Computed values

[DFT-r2SCAN] Bi2InGaC2O2 (space group P3m1, trigonal), with the lattice vectors of Y2InGaC2O2: C13 = 152.7 GPa, C33 = 272.4 GPa, C44 = 29.65 GPa, isotropic Poisson ratio (VRH) = 0.398, v_L (polycrystal) = 5.075 km s⁻¹, v_t (polycrystal) = 2.090 km s⁻¹
[DFT-PBEsol] KZn2BO3F2 (space group R32, rhombohedral): C13 = 8.27 GPa, C33 = 7.30 GPa, C44 = 8.40 GPa, isotropic Poisson ratio (VRH) = 0.255, v_L (polycrystal) = 3.581 km s⁻¹, v_t (polycrystal) = 2.054 km s⁻¹
[AM05] BaHSeBr (space group P63mc, hexagonal): C13 = 9.96 GPa, C33 = 15.85 GPa, C44 = 9.50 GPa, isotropic Poisson ratio (VRH) = 0.362
[SOGGA11] B4P3Bi (space group I-42m): C13 = 82.33 GPa, C33 = 277.1 GPa, C44 = 144.4 GPa, isotropic Poisson ratio (VRH) = 0.170, v_L (polycrystal) = 7.576 km s⁻¹, v_t (polycrystal) = 4.775 km s⁻¹
[DFT-PBEsol] MgHgCdS3 (space group P3m1, trigonal): C13 = 42.33 GPa, C33 = 92.28 GPa, C44 = 14.35 GPa, isotropic Poisson ratio (VRH) = 0.371, v_L (polycrystal) = 4.075 km s⁻¹, v_t (polycrystal) = 1.846 km s⁻¹
[DFT-PBEsol] Y2CoPt3Si4 (space group P-4m2, tetragonal): C13 = 144.9 GPa, C33 = 244.5 GPa, C44 = 75.38 GPa, largest atomic spin magnetic moment = 0.675 Bohr magnetons, isotropic Poisson ratio (VRH) = 0.338, v_L (polycrystal) = 5.084 km s⁻¹
[DFT-PBEsol] Li2CaGeSe4 (space group I-42m, tetragonal): C13 = 28.55 GPa, C33 = 50.96 GPa, C44 = 17.92 GPa, isotropic Poisson ratio (VRH) = 0.305, v_L (polycrystal) = 3.824 km s⁻¹, v_t (polycrystal) = 2.025 km s⁻¹
[PBEsol+D3(BJ)] BAl3P3As (space group P3m1): C13 = 52.34 GPa, C33 = 231.2 GPa, C44 = 35.17 GPa, isotropic Poisson ratio (VRH) = 0.292, Vickers hardness (empirical model) = 6.936 GPa, v_L (polycrystal) = 7.304 km s⁻¹
[DFT-PBEsol] Co3Al4 (space group I4/mmm): C13 = 118.8 GPa, C33 = 205.0 GPa, C44 = 131.5 GPa, largest atomic spin magnetic moment = 0.989 Bohr magnetons, isotropic Poisson ratio (VRH) = 0.298, v_L (polycrystal) = 6.689 km s⁻¹
[DFT-r2SCAN] CaVMnP2 (space group I-4m2, tetragonal) (remark: doubtful): C13 = 35.08 GPa, C33 = 69.65 GPa, C44 = 17.59 GPa, largest atomic spin magnetic moment = 3.447 Bohr magnetons, orbital magnetic moment of the most magnetic element = 0.017 Bohr magnetons, isotropic Poisson ratio (VRH) = 0.287
[DFT-r2SCAN] ScMn2In4 (space group I4/mmm): C13 = 29.56 GPa, C33 = 97.38 GPa, C44 = 29.40 GPa, largest atomic spin magnetic moment = 3.904 Bohr magnetons, isotropic Poisson ratio (VRH) = 0.291, v_L (polycrystal) = 3.711 km s⁻¹
[DFT-r2SCAN] Ni3Au (space group P63/mmc, hexagonal): C13 = 131.4 GPa, C33 = 313.7 GPa, C44 = 50.50 GPa, largest atomic spin magnetic moment = 0.714 Bohr magnetons, isotropic Poisson ratio (VRH) = 0.374, v_L (polycrystal) = 4.494 km s⁻¹